First-principles data

When the oxidative addition reaction Pt(CH₂CHCH₂)₂ + SiH₄ → PtH(CH₂CHCH₂)₂(SiH₃) in the gas phase is calculated with transition-state theory with Eckart tunneling on PBE0-D3(BJ)//ωB97X-D3(BJ) (remark: the same calculation in ωB97M-V missed its lab check on rates; may be far slower at low pressure), the log10 of the rate constant in cm³ molecule⁻¹ s⁻¹ (100 °C, high-pressure limit) is -17.3, the log10 of the rate constant in cm³ molecule⁻¹ s⁻¹ (200 °C, high-pressure limit) is -16.4, the log10 of the rate constant in cm³ molecule⁻¹ s⁻¹ (300 °C, high-pressure limit) is -15.7 and the log10 of the rate constant in cm³ molecule⁻¹ s⁻¹ (400 °C, high-pressure limit) is -15.2.
When the decomposition of SiHCl₃* to SiCl₃* + H* over silicon-terminated tetragonal MoSi₂(112) with preadsorbed fluorine (16.9 atoms/nm²) (cell cross-section 1.24 nm^2) is calculated with r²SCAN+rVV10//rev-vdW-DF2 (remark: the same calculation in rev-vdW-DF2 missed its lab check on clean surfaces' barriers; the layer has a lower arrangement that the search missed; the surface itself rearranges; the layer rearranges into a higher form than its reference, and a lower one may exist; may include a further rebuilding of the surface; further bonds break past the saddle), the energy of the transition state relative to the gas-phase reactant is 3.29 eV and the energy of the transition state less that on the clean surface, both relative to the gas is 3.11 eV.